Formula; Space group; Functional; Lightness in the CIE L*a*b* color space; Color coordinate a*; Yellowness (b*); C*_ab
tetragonal SrNiGeSi₂; I4mm, No. 107; r2SCAN; 77; 0.00; -4; 4
orthorhombic Sr₂Al₃Si; Pmm2, No. 25; r2SCAN; 73; 1; 4; 4
Mg7In; I4/mmm; r2SCAN; 95; 0.00; 0.00; 0.00
triclinic Ag₅Zn₂Ga₂; P-1, No. 2; r2SCAN; 90; 0.00; 2; 2
orthorhombic Nb₆Mo₅Ru; Immm, No. 71; r2SCAN; 81; 1; 3; 3
orthorhombic Sc₂ZrPd₄Ge₄; Immm, No. 71; r2SCAN; 76; 0.00; 1; 1
tetragonal LaRu₂Si₂; I4/mmm, No. 139; r2SCAN; 74; -2; 10; 10
Zr2Pt2Ge; P4/mbm; r2SCAN; 81; 0.00; 3; 3
tetragonal HfRuRh₂B; P4/mmm, No. 123; r2SCAN; 73; 5; -6; 8
tetragonal Sr₂InSi₂; P4/mbm, No. 127; r2SCAN; 76; -4; 5; 6
tetragonal LaMg₆Cu₂; P4/mmm, No. 123; r2SCAN; 91; -1; 1; 2
Mg2RhBi2; I41/amd; r²SCAN+rVV10; 81; 0.00; 9; 9
BaIn6Bi2; P4/mmm; r²SCAN+rVV10; 89; 0.00; 1; 1
tetragonal VMn₄Al₃; P4/mmm, No. 123; r2SCAN; 75; 2; -1; 3
trigonal BiGaAsO₆; P-31c, No. 163; r2SCAN; 49; -5; 2; 5
triclinic KH₂C₁₀O₈S₄; P-1, No. 2; r2SCAN; 46; -8; 7; 10